Computed values

formula  case  method  remark  result
Sn-alloyed polar Pca2₁ ZrO$_{2}$ with Sn on 6.25% of cation sites  (001) film, -2% biaxial strain, Zr$_{30}$Sn$_{2}$O$_{64}$ SQS cell, single domain, axis 1 = long axis, axis 3 ∥ P (fluorite reference)  DFT (LDA)  not checked against measurements  d33,f (clamped film, out-of-plane) -3.20 pm/V
polar orthorhombic (Pca21) Hf0.5Zr0.5O2 with uncompensated vacancies on 3.12% of the O sites  (001) film at -2% biaxial strain, one quasi-random Hf16Zr16O62 cell, single domain, axis 1 the long one and 3 along the polarization as counted from fluorite  DFT (LDA)  not checked against measurements  d33,f (clamped film, out-of-plane) -3.78 pm/V
Si,Ce-codoped polar orthorhombic HfO$_{2}$ (Pca2₁) with 3.12% Si and 3.12% Ce on the cation sites  stress-free, one Hf$_{30}$SiCeO$_{64}$ SQS, monodomain, 1 = long axis, 3 = polarization direction with fluorite as the nonpolar reference  DFT (LDA)  not checked against measurements  d33,f (clamped film, along c) -4.05 pm/V
wurtzite ZnO with Cd on 8.33% of the cation sites  (0001) film at -3% biaxial strain, one quasi-random Zn44Cd4O48 cell, single domain  DFT (LDA)  the same calculation in r2SCAN+rVV10 missed its lab check; the gap is narrow, which makes responses unsure  d33,f (clamped film, out-of-plane) 3.56 pm/V